First-principles data

Compound	Symmetry	Method	Result
AgIn<sub>3</sub>Sb<sub>2</sub>Te<sub>2</sub>	P-4m2	r2SCAN+rVV10	density 5.78 g/cm³; energy above competing phases 12 meV/atom; cohesive energy 2.95 eV/atom
Ag<sub>2</sub>In<sub>2</sub>TeSe<sub>3</sub>	C2	r2SCAN+rVV10	density 5.79 g/cm³; energy above competing phases 6 meV/atom; cohesive energy 3.21 eV/atom
BaRu<sub>4</sub>Sn<sub>6</sub>	I-42m	r2SCAN meta-GGA	density 8.61 g/cm³; energy above competing phases 38 meV/atom; cohesive energy 4.50 eV/atom; states at Fermi level 0.53 per eV per atom
ordered Cd<sub>0.8</sub>Zn<sub>0.2</sub>Te	I-4	r2SCAN+rVV10	density 5.77 g/cm³; energy above competing phases 3 meV/atom; cohesive energy 2.47 eV/atom
Mg<sub>13</sub>Ag<sub>3</sub>	P-6m2	r2SCAN meta-GGA	density 3.27 g/cm³; energy above competing phases 28 meV/atom; cohesive energy 2.01 eV/atom; states at Fermi level 0.28 per eV per atom
Er<sub>3</sub>SbTe<sub>2</sub>	Immm	r2SCAN meta-GGA	density 8.54 g/cm³; energy above competing phases 7 meV/atom; states at Fermi level 0.45 per eV per atom
Sc<sub>2</sub>Ni<sub>2</sub>Al	P4/mbm	r2SCAN meta-GGA	density 4.88 g/cm³; energy above competing phases 63 meV/atom; cohesive energy 4.72 eV/atom; states at Fermi level 0.70 per eV per atom
NiGe2	I4/mcm	r2SCAN meta-GGA	density 7.88 g/cm³; cohesive energy 4.12 eV/atom; states at Fermi level 0.46 per eV per atom
SrMnSbF	P4/nmm	r2SCAN meta-GGA	density 5.32 g/cm³; energy above competing phases -44 meV/atom; cohesive energy 4.17 eV/atom
Ba<sub>2</sub>Pt<sub>5</sub>Cu<sub>5</sub>	Pmmm	r2SCAN meta-GGA	density 12.25 g/cm³; energy above competing phases 0 meV/atom; cohesive energy 4.83 eV/atom; states at Fermi level 0.29 per eV per atom
FeCo<sub>6</sub>	C2/m	r2SCAN meta-GGA	density 8.76 g/cm³; energy above competing phases 10 meV/atom; cohesive energy 4.77 eV/atom; states at Fermi level 0.86 per eV per atom
Cs<sub>3</sub>HTe<sub>2</sub>	P2<sub>1</sub>/c	r2SCAN+rVV10	density 4.22 g/cm³; energy above competing phases 64 meV/atom; cohesive energy 2.55 eV/atom
Cr7(PO4)6	P-1	r2SCAN+U	density 3.83 g/cm³; energy above competing phases 9 meV/atom
LiAg<sub>4</sub>In<sub>3</sub>	P-1	r2SCAN meta-GGA	density 8.57 g/cm³; energy above competing phases 22 meV/atom; cohesive energy 2.65 eV/atom; states at Fermi level 0.23 per eV per atom
Sc<sub>4</sub>Ni<sub>3</sub>Si	Pmm2	r2SCAN meta-GGA	density 4.72 g/cm³; energy above competing phases 53 meV/atom; cohesive energy 4.89 eV/atom; states at Fermi level 0.89 per eV per atom
hexagonal perovskite barium nickelate	-	r2SCAN meta-GGA	density 6.13 g/cm³; energy above competing phases -106 meV/atom; cohesive energy 5.00 eV/atom